Simulation summary

1. PtCu6Zn (P4/mmm), neutral Cu vacancy (site 2 of 2), 32-atom cell: HISS density of states within about 0.4 eV of the Fermi energy 0.210 states/eV per atom
2. Cu$_5$Co$_3$ (P2/m): HSE06 density of states within about 0.4 eV of the Fermi energy 0.272 states/eV per atom, spin polarization around the Fermi energy -24.34 %, maximum local spin moment 2.067 μB
3. Pt2CuAl (P4/mmm), Be substituting for Cu, 1 in 8: SG4 density of states within about 0.4 eV of the Fermi energy 0.215 states/eV per atom
4. Sn$_3$AgHf$_5$ (P6$_3$/mcm), neutral $\mathrm{Hf_{Sn}}$, 36 atoms per supercell: PBEsol density of states within about 0.4 eV of the Fermi energy 0.718 states/eV per atom